We ran r2SCAN-D4//ωB97X-D3(BJ) on the gas-phase dissociative ionization e⁻ + SnCl(OEt) → SnCl⁺ + OEt + 2 e⁻ (remark: not checked against measurements; a structure keeps a stray imaginary mode) and found that its 0 K thermochemical limit for the reaction is 10.53 eV.
When tetragonal (P42/nmc) Hf0.5Zr0.5O2 with Sc on 18.8% of the cation sites and compensating vacancies on 4.69% of the O sites (stress-free, one quasi-random Hf13Zr13Sc6O61 cell) is calculated with r2SCAN+rVV10 (remark: not checked against measurements; the tetragonal cell is distorted, and is tetragonal only on average; nearer to cubic than to tetragonal), the pseudocubic lattice parameter, shortest axis is 5.078 angstrom, the intermediate pseudo-cubic cell parameter is 5.080 angstrom and the largest of the three pseudocubic cell lengths is 5.084 angstrom.
We ran r2SCAN meta-GGA on the Σ65 (11 3 0)[001] symmetric tilt grain boundary in bcc Mo and found that its min. Mo-Mo interatomic distance, d_min is 2.49 angstrom.
We ran r2SCAN on HSE06 geometries on interstitial Hf in diamond cubic Si in Fd-3m (charge +1, spin 3/2, about Td symmetry, nucleus: Hf with 10 Si at 2.51 to 2.80 Å, part of the defect and with the most spin) and found that its Voronoi spin population of the atom is 0.729 electrons.
When gaseous RhOF2⁻ (triplet, anion of: difluorooxorhodium) is calculated with r2SCAN-D4//ωB97X-D3(BJ) (remark: the singlet is spin-contaminated, so the true gap is probably about twice this), the triplet-to-singlet electronic energy change is 0.25 eV.
When a Cl atom (bonded to Mo, and to Ir of the surface; Cl-Mo 2.57 Å, Cl-surface Ir 2.39 Å; one of 2 alike) of intact adsorbed MoCl5 on adsorbate-free Ir(111) (surface coverage 0.98 nm⁻²) is calculated with RPBE ΔSCF on r2SCAN+rVV10 geometries (remark: its lab check passed, but had no case like this; may be in another magnetic state), the Cl 2p3/2 binding energy (referenced to the Fermi level, calibrated to one measured line) is 197.97 eV.
We ran HSE06 hybrid DFT on Fe replacing B in zinc-blende BN (using elemental reference phases for the atomic chemical potentials) (remark: a hybrid suits this metal reservoir poorly; not checked against measurements) and found that its formation energy (EF = Eg/2) is 6.58 eV, its most stable charge state with the Fermi level at midgap is 0.00 e, its formation energy (charge +1, Fermi level at VBM) is 5.12 eV, its formation energy (charge 0, Fermi level at VBM) is 6.58 eV and its formation energy (charge -1, Fermi level at VBM) is 9.81 eV.
We ran HSE06 hybrid DFT on interstitial H in 3C-SiC in F-43m (in its lowest form at each charge) (remark: not checked against measurements) and found that its (-1/+1) defect level above the top of the valence band is 1.75 eV, its pressure coefficient of the (+1/-1) charge transition level with respect to the valence band edge is 2 meV/GPa and its rate of change with pressure of EC − ET for the (+1/-1) level is -5 meV/GPa.
When the etch step (*Si)2(*SiCl)GeCl + Cl2(g) → (*Si)2GeCl2 + *SiCl2 (Cl2 breaking the Ge-Si dimer bond) on Si0.5Ge0.5(100)-(2×1), with one Cl on each dimer atom (at a site where one Ge atom starts bonded to Cl at 2.16, Si at 2.40, Si at 2.41, Si at 2.46 Å, 1.22 nm² cell) is calculated with rev-vdW-DF2//r2SCAN+rVV10 (remark: not checked against measurements; one random arrangement of the alloy), the adsorption energy of the reactant in the initial state, negative when bound is -0.18 eV, the reaction energy relative to the separated reactants is -1.43 eV and the E_rxn at the lowest-energy site found, separated reactants → product is -1.51 eV.
We ran r2SCAN+rVV10 on the etch step *ReO3 + *Cl → ReO3Cl(g) (the Re is an adatom, and takes Cl from the terrace) on Re(0001) with 3.8 Cl per nm² on its terrace (1.05 nm² cell) (remark: not checked against measurements) and found that its reaction energy, final state the adsorbed product in its most stable form found is 0.89 eV.
When the gas-phase dissociation ZnMe(NHMe) → ZnMe + NHMe is calculated with ωB97M-V//ωB97X-D3(BJ) (remark: not checked against measurements), the ΔE_diss(0 K) is 3.25 eV.
We ran rev-vdW-DF2 on a Co monomer on bare MgO(100) (remark: the same calculation in r2SCAN+rVV10 missed its lab check on metal adatoms) and found that its atomic adsorption energy with respect to the isolated atom (negative means binding) is -1.316 eV.
We ran CCSD(T)//ωB97X-D3(BJ) on the gas-phase dissociative electron attachment e⁻ + MoMe → Mo + CH3⁻ (remark: not checked against measurements) and found that its 0 K thermochemical limit for the reaction is 1.98 eV.
We ran r2SCAN with semicore states on an O atom (bonded to 4 In at 2.16 to 2.27 Å) in amorphous In-Ga-O with In:Ga = 3:1 (quenched, defect-free, sample ID 1) (remark: such values missed their lab check; a learned potential made the glass; the sign means little, as η is near 1) and found that its ¹⁷O NMR quadrupolar coupling parameter C_Q is 1.24 MHz.
When the gas-phase reaction Sc(iPr)3 → ScH(iPr)2 + propene is calculated with CCSD(T)//PBE0-D3(BJ) (remark: not checked against measurements), the molar enthalpy of reaction, Δ_rH_m, at 298 K is 102.6 kJ mol⁻¹.
When Lu2Ni2In in P4/mbm (r2SCAN structure) is calculated with DFT (PBEsol), the resistivity–mean free path product for transport along a, constant-λ approximation is 16.6 ×10⁻¹⁶ Ω m², the resistivity–mean free path product for transport along c, constant-λ approximation is 12.4 ×10⁻¹⁶ Ω m² and the ratio λ/⟨σ⟩ of mean free path to direction-averaged conductivity (constant λ) is 15.0 ×10⁻¹⁶ Ω m².
When polar orthorhombic (Pca21) Hf0.5Zr0.5O2 with Ca on 3.12% of the cation sites and compensating vacancies on 1.56% of the O sites ((001) film, equibiaxial strain +2%, one SQS realization, cell contents Zr16Hf15CaO63) is calculated with r2SCAN+rVV10, the effective coordination number around Ca is 6.0, the mean bond length of calcium atoms is 2.321 angstrom, the effective coordination number around Hf is 6.5, the mean bond length of hafnium atoms is 2.139 angstrom, the effective coordination number around Zr is 6.5 and the mean bond length of zirconium atoms is 2.154 angstrom.
When a vacancy on the Al sublattice in Al3Zr in #221 is calculated with PBEsol + dilute-defect thermodynamics (remark: the same calculation in r2SCAN missed its lab check on diffusion in compounds), the apparent activation energy of defect formation at 300 °C in the perfectly stoichiometric compound is 0.71 eV, the effective formation energy at 300 °C with 0.2 at.% excess Al is 0.96 eV and the effective formation energy at 300 °C with 0.2 at.% excess Zr is 0.49 eV.
We ran r2SCAN with semicore states on an O atom (bonded to 1 Ga and 2 Zn at 1.79 to 1.96 Å) in a-In–Ga–Zn–O with cation ratio In:Ga:Zn = 1:1:4 (quenched, defect-free, sample ID 4) (remark: such values missed their lab check; a learned potential made the glass) and found that its ¹⁷O NMR quadrupolar coupling parameter C_Q is 4.33 MHz.
We ran r2SCAN+rVV10 on W(NtBu)2(NMe2)2 adsorbed on hydroxylated anatase TiO2(001), with 4.7 terminal OH per nm² (coverage 0.39 per nm², intact) (remark: the real surface's reconstruction is left out) and found that its surface preparation energy (distortion to the adsorption geometry) is 1.91 eV, its adsorbate preparation energy is 1.53 eV, its interaction energy between the distorted adsorbate and distorted surface is -5.27 eV and its nonlocal vdW term of the adsorption energy is -1.17 eV.
When a C interstitial defect in HfZrO4 in #2 (chemically ordered alloy) is calculated with G0W0 from r2SCAN + r2SCAN relaxation energies (remark: a lower state may be missing; a charge may not be stable; the host's gap may be too narrow; not converged with the cell's size; not checked against measurements), the (+1/+2) defect level above the top of the valence band is 3.65 eV and the (0/+1) defect level above the top of the valence band is 3.59 eV.
We ran RPBE + defect scattering theory on Ar on Si's site in CoSi in P213 (remark: not checked against measurements; only the initial slope, as a whole at.% may add far less; it's magnetic in only some functionals; may not be converged with the cell's size) and found that its residual resistivity increase per at.% of defects, dilute limit is 1450 μΩ cm per at.%.
When a free-standing (110) slab of polar orthorhombic (Pca21) HfO2 with 8 cation layers (c-axis polarization, NH-for-O substitution on both sides of the slab (1 per side, cell area 36 Å²)) is calculated with r2SCAN+rVV10 (remark: not checked against measurements), the out-of-plane distance between metal-ion layers 1 and 2, numbered from each free surface and averaged over the two is 1.329 angstrom, the out-of-plane distance between metal-ion layers 2 and 3, numbered from each free surface and averaged over the two is 2.185 angstrom, the out-of-plane distance between metal-ion layers 3 and 4, numbered from each free surface and averaged over the two is 1.496 angstrom and the out-of-plane distance between metal-ion layers 4 and 5, numbered from each free surface and averaged over the two is 2.104 angstrom.
When tetragonal WSi2(112) slab, Si-terminated, with adsorbed atomic W is calculated with rev-vdW-DF2, the shortest W–Si bond length between adsorbate and surface is 2.44 angstrom and the d_min(W_ads-W_surf) is 3.16 angstrom.
When the gas-phase dissociative electron attachment e⁻ + GeHMe → GeH⁻ + CH3 is calculated with PBE0-D3(BJ)//ωB97X-D3(BJ) (remark: not checked against measurements), the 0 K thermochemical limit for the reaction is 1.43 eV.
When CuBe in #221 is calculated with TASK (remark: not checked against measurements), the ballistic conductance per unit area across the (001) plane is 1.14 ×10¹⁵ S/m², the ballistic conductance per unit area across the (110) plane is 1.16 ×10¹⁵ S/m², the ballistic conductance per unit area across the (111) plane is 1.23 ×10¹⁵ S/m² and the ballistic conductance per area, mean over all planes is 1.18 ×10¹⁵ S/m².
We ran rev-vdW-DF2//r2SCAN+rVV10 on dicarbonyl(cyclopentadienyl)(ethyl)ruthenium adsorbed on a full inhibitor layer of acetic acid (bound by AcOH + OH* → C2H3O2* + H2O; 0.7 per nm²) on SiOCH, modeled as methylated amorphous SiO2 with 2.8 Si-CH3 and 1.4 OH per nm² (in-plane cell area 1.45 nm²) (remark: not checked against measurements; one patch of a glass that a learned potential made; the slab may have a lower form) and found that its non-dissociative adsorption energy (negative if bound) is -0.53 eV.
We ran r2SCAN+rVV10 on the Cr(110)/w-AlN(0001)/Cr(110) capacitor in short circuit (8 cation planes thick, bcc Cr strained to fit the film, abrupt single-domain model, planes counted from the interface that the polarization points away from) (remark: not checked against measurements) and found that its average cation Bader charge in cation layer 7 is 2.39 e and its average cation Bader charge in cation layer 8 is 2.15 e.
When one H2O molecule in HfSiO4 (amorphous) (diffusion bottleneck in a single cell, its center 1.37 Å from the closest atom of the guest-free glass, closest contact d(H–O) = 1.70 Å) is calculated with r2SCAN+rVV10 (remark: a learned potential made the glass; bonds of the glass change; for the intact gas, which may also react with the glass; the barrier is only a lower bound for its path), the diffusion jump length λ is 1.1 angstrom, the maximum net displacement of a glass atom in the jump over the barrier is 0.9 angstrom, the energy barrier for that single jump from its higher-energy side at coarser settings is 0.14 eV and the Em of that single hop from its lower-energy site (coarser settings) is 0.30 eV.
When gaseous Ga(iPr)3 (name: triisopropylgallium) is calculated with ωB97M-V without VV10//ωB97X-D3(BJ), the electric dipole moment is 0.36 D.
When t-phase HfO2 (space group P42/nmc) with 3.12 cation% In and 3.12 cation% Nb (fully relaxed, single Hf30InNbO64 SQS) is calculated with HSE06 hybrid DFT (remark: the same calculation in r2SCAN+rVV10 missed its lab check; the tetragonal cell is distorted, and is tetragonal only on average; functionals disagree widely), the direction-averaged clamped-strain static permittivity is 53.1, the smallest principal component of the clamped static dielectric tensor is 17.7, the second-largest principal static permittivity at constant strain is 63.0 and the highest principal component of the static clamped-strain permittivity is 78.7.
We ran B3LYP-D4/C-PCM with no outer waters on aqueous-phase [Co(C2H3O3)(H2O)4]+ (octahedral, quartet, ligand bound by 1 alcohol OH and 1 carboxyl O, protonated at coordinated alcohol O; ligand, in any protonation state: glycolate) and found that its distance from the Co center to the coordinated carboxyl oxygen is 2.047 angstrom, its bond length from Co to the ligand's alcohol OH is 2.141 Å, its r_min(Co–O_water) is 2.118 angstrom and its length of the longest cobalt–water bond is 2.139 angstrom.